First-principles data

formula  case  functional  remark  minimum bond distance r_min(Al–Al) [Å]  Al-Al bond length (max) [Å]  surface–adsorbate Al–Cl bond length [Å]
bare Al(111)  surface Al atom (bonded to 7 Al, and to Cl of the adsorbate; 0.3 Å above the adsorbate-free surface's top heavy atom) beside the adsorbed product of the step MoO2Cl2 → MoOCl2* + O*, coverage 0.91 per nm²  r²SCAN+rVV10  the product may have lower forms  2.80  3.01  2.40